Bi at the Σ13 symmetric tilt grain boundary of bcc Mo with boundary plane (510) and tilt axis [001], Mo-site substitution at the site of greatest compression, GB area per solute 0.76 nm² / DFT (r2SCAN) (remark: this method missed its lab check) / ΔE_seg (bulk Mo substitutional reference, negative = exothermic segregation): -0.09 eV